1. CdHg4ZnSe3Te3 in No. 8: SevenNet-l3i5 (machine-learned potential) G_H 11.80 GPa, VRH Young's modulus 32.05 GPa, ω_max(Γ) of the simulation cell 176.1 cm⁻¹, mixing energy relative to Cd5ZnSe3Te3 and Hg5ZnSe3Te3 in the Cm structure -2.180 meV per atom, Poisson's ratio (Hill) 0.358, longitudinal acoustic velocity (polycrystalline average) 2.796 km s⁻¹
2. CdZn5S6 in No. 160, Al_Zn (site 4 of 5), 5% Al substitution: GGA-PBEsol a-axis lattice constant 3.844 angstrom, lattice constant c 56.99 angstrom, ⟨d⟩ from the doped site to its 4 NNs 2.297 angstrom, change in average atomic volume 0.799 %
3. Ga3PO7 in R3m, neutral O interstitial, 33-atom cell: HSE06@PBE calculated largest gap near E_F 4.347 eV, calculated HOMO-LUMO gap 4.347 eV
4. ordered BaSnHf0.5Zr1.5O6 in No. 8: GGA-PBEsol ρ 6.632 g cm⁻³, mean distance to the closest neighbouring atom 2.153 angstrom, a-axis lattice constant 8.391 angstrom, lattice parameter b 8.306 angstrom, lattice constant c 9.301 angstrom, angle between the a and c axes of the conventional cell 116.7 degrees
5. LaY(11-20) surface in No. 160, 3.7 Å thin film: GGA-PBE mean distance to the closest neighbouring atom 3.436 angstrom, geometric slab thickness excluding atomic radii 2.232 angstrom, minimum distance between any two atoms 3.355 angstrom
6. Rb3BrI2(110) surface in No. 123, 9.1 Å thin film: HSE06@PBE calculated E_g (direct) 4.243 eV
7. Be6TeSe5 in No. 8: GFN1-xTB (tight binding) aggregate shear-wave velocity V_S 3.847 km s⁻¹, Debye temperature derived from elastic moduli 484.1 K
8. PtPdSi2 in No. 26, Sn_Si (next to 2 Pd, 4 Pt and 2 Si), doped with 25% tin, biaxially strained by +2.4% in the ordered crystal's own (010) plane: rSCAN near-Fermi-level density of states (DOS, window half-width ≈ 0.4 eV) 0.264 states/eV per atom